{"compound": "first intermediate in the aqueous cleavage of the Ga-As bond of Ga(OH)2(H2O)-AsH2 (a cluster model of GaAs) by acetic acid", "system": "3 further explicit waters, etchant at 1 mol/L, a path on which the metal first binds the new group; at this point: with the bond whole and a new group other than water on the metal", "method": "B3LYP-D4/C-PCM", "Ga–As(leaving group) distance [Å]": 2.418}